First-principles data

## tetragonal Mg₂NF in I4₁/amd, No. 141
strained cells' levels (r2SCAN, without spin-orbit coupling) results
hole deformation potential: 2.0 eV

## Pd2OCl2 in I41/amd
HSE06 results
volume per atom: 20.2 Å³/atom

## orthorhombic SrTa₈O₁₄ in Pbam, No. 55
r2SCAN results
κL along a at 300 K (BTE, r2SCAN): 4.15 W/mK
κ_lat,b (300 K, BTE, r2SCAN): 5.17 W/mK
lattice contribution to the c-axis thermal conductivity at 300 K from Boltzmann transport theory at the r2SCAN level: 7.30 W/mK
phonon MFP at 50% of cumulative κL at 300 K from the Boltzmann transport equation with r2SCAN: 63.2 nm
average lattice thermal conductivity κL at 300 K without isotope scattering (Boltzmann transport equation, r2SCAN): 5.59 W/mK
four-phonon contribution to the total scattering rate of heat-carrying phonons at 300 K (BTE, r2SCAN): 10.4 %

## monoclinic Rb₂InGe₄As₇ in Cm, No. 8
HSE06 results
Λ50 at 300 K (phonon BTE, HSE06): 11.0 nm
fraction of the scattering of heat-carrying phonons arising from four-phonon (4ph) processes in an HSE06 Boltzmann transport calculation at 300 K: 16.7 %